DFT results

| Formula | Space group | Case | Theory | Remark | Result |
|---|---|---|---|---|---|
| CsMnFeO6 | P-31m | - | HSE06 hybrid DFT | not the ground state | largest local magnetic moment (spin contribution) 2.543 μ_B |
| Sc5Sb4O | Immm | - | r2SCAN meta-GGA | - | average volume per atom 23 Å³ per atom |
| chalcopyrite AgGaS₂ | - | - | SG4 | - | electron band mass 0.14 mₑ |
| CuZrP₂ | P4/nmm | - | MN12-SX | - | density of states N(E) averaged over approximately E_F ± 0.2 eV 0.264 states/eV per atom |
| C₂₈H₂₂O₂S₄ | P2₁/c | at 1.5 gigapascals | HSE06+D3(BJ) | doubtful: the cell isn't fully relaxed | electron band mass 2.04 mₑ |
| HfZr₂S₅Te | P1 | under biaxial strain of +2% in the (001) plane, other dimensions fixed | LC-ωPBE | - | calculated lowest direct band-gap energy E_dir 6.652 eV |
| Ir₃RuTe₈ | R3̄ | - | HSE06 hybrid DFT | - | density of states N(E) averaged over approximately E_F ± 0.4 eV 0.551 states/eV per atom |
| Na2LiRhH6 | P-3m1 | - | MN15-L | - | calculated lowest direct band-gap energy E_dir 3.094 eV |
| Ni₅GaP | P4/mmm | under biaxial strain of +2% in the (100) plane, other dimensions fixed | DFT-LDA | - | density of states N(E) averaged over approximately E_F ± 0.2 eV 0.184 states/eV per atom; strain energy 13.17 meV atom⁻¹; ⟨σ_∥⟩ (tension positive) 9.217 GPa |
| Li₄IrAuIn₂ | P6̄m2 | - | DFT-LDA | doubtful: it includes the strain energy of another functional's geometry | E_form -0.3 eV per atom |
| MnRhZn₆ | Fm3̄m | - | vdW-DF-C09 | - | total magnetic moment per atom 0.3 μB per atom |
| TiNbAl₆ | Cmme | at 8 gigapascals | rev-vdW-DF2 | - | reflectance at 589 nm 51.64 %; extinction coefficient at 589 nm 2.672; refractive index n (λ = 193 nm) 1.186; extinction coefficient at 193 nm 3.318 |